{"formula": "YNiF5", "sg": "C2/c", "xc": "LDA+U", "remark": "not the ground state", "magnetization M [μB/atom]": 0.29}
{"formula": "rhombohedral NaSmSe2", "sg": "R-3m", "xc": "GAM", "magnetization M [μB/atom]": 1.25}